Calculated properties

Calculations on Pb₅C₂Ge₃ (space group Cm) with PET-OMat-S (machine-learned potential) yield a Voigt–Reuss–Hill shear modulus of 19.14 GPa, a VRH Young's modulus of 50.58 GPa, a ν_H of 0.322, a v_L (polycrystal) of 3.051 km/s, a polycrystalline transverse sound velocity of 1.565 km/s and a Debye temperature from elastic wave velocities of 173.6 K.